A sheet of hexagonal ordered In0.5Ga0.5Se (space group P63mc) (4 monolayers) was studied in PBE+D3(BJ) (remark: doubtful), where its electron affinity χ equals 4.36 eV.

Within MACE-MPA-0 (machine-learned potential), Li substituting for Pt in MgPtO2 (space group R-3m) (1 in 7) is found to have a substitutional energy of -0.64 eV.

Within HSE06@PBE, the (110) zinc blende Si0.5Ge0.5 surface (slab thickness 7.9 Å, H-passivated) is found to have a calculated min. direct gap of 1.849 eV.

Within LDA+U, TiVO4 (space group Pmc21) is found to have a net spin moment of 0.17 Bohr magnetons per atom.

Within PBE+D3(BJ), the (100) surface of InGaP2 (space group Pmn21) (8.0 Å film) (remark: doubtful: it includes the strain energy of another functional's geometry) is found to have a γ_surf of 0.87 J/m².

The (11-20) facet of rhombohedral KLuS2 (potassium lutetium sulfide) (space group R-3m) (film thickness 4.0 Å) was studied in DFT-r2SCAN, where its VBM depth below vacuum equals 5.59 eV.

The (100) facet of tetragonal LiNiP (lithium nickel phosphide) (space group P4/nmm) (film thickness 7.5 Å) was studied in DFT-PBE, where its electronic density of states near the Fermi level (within about 0.2 eV) equals 0.590 states/eV per atom.

Within DFT-PBE, the (110) facet of orthorhombic LiFe2ZnAs2 (lithium iron zinc arsenide) (space group Pmma) (film thickness 3.8 Å) (remark: doubtful) is found to have a vacuum work function of 4.33 eV.

the (100) monoclinic ordered FeGe0.5Si0.5 surface (space group P21) (film thickness 4.6 Å) was studied in DFT-PBE, where its γ_surf equals 1.46 J/m².

Within DFT-PBEsol, neutral oxygen at an interstitial site (O_i) in hexagonal-diamond Ge (space group P63/mmc) (supercell size: 36 atoms, reference: pure elements) is found to have an E_f of -1.33 eV.

Within DFT-PBEsol, the (110) zinc blende BSb surface (film thickness 7.4 Å) (remark: doubtful: the gap is so narrow that the bands may be crossed or inverted) is found to have a calculated band gap of 0.09 eV.

Within DFT-PBEsol, the (110) facet of tetragonal Ti2TaWN2 (titanium tantalum tungsten nitride) (space group P4mm) (film thickness 6.5 Å) is found to have a γ_surf of 1.84 J/m².

The (11-20) surface of In5P2AsSb2 (space group R3m) (8.7 Å film) was studied in DFT-PBEsol, where its VBM depth below vacuum equals 4.86 eV.

The (110) surface of Co3Pd2 (space group I4/mmm) (5.5 Å film) was studied in DFT-PBE, where its vacuum work function equals 4.60 eV.

Within DFT-PBE, the (11-20) facet of rhombohedral AuFeSe2 (gold iron selenide) (space group R3m) (film thickness 8.2 Å) (remark: doubtful: the cells may differ in a second way, such as a distortion that only some of them made, so their differences needn't come from the stated change) is found to have a γ_surf of -0.01 J/m².

Bi substituting for Si in fluorite-type CoSi2 (space group Fm-3m) (1 in 16) was studied in DFT-r2SCAN, where its substitutional energy equals 3.35 eV.